Calculated properties

Co₂Ga₂Yb (I4/mmm), (001) in-plane biaxial strain of -3% by mBEEF -> density of states within about 0.2 eV of the Fermi energy 0.624 states/eV per atom, energy difference ΔE with respect to the unstrained lattice 12.68 meV per atom, average in-plane stress (tensile positive) -1.404 GPa
MoRh₈W₃ (Cm), Imm2 ordering by DFT-HSE06 -> theoretical energy band gap 0.00 eV